KTlI₂ (potassium thallium iodide) in R3m, +4.5% uniaxial strain along [11-20]
functional: AM05
calculated electronic band gap: 2.82 eV